compound  space group  theory  incompressibility [GPa]
IrPdNi2Ge4  Pm  SevenNet-0 (machine-learned potential)  137
tetragonal Ca3MgO4  #123  DFT (LDA)  128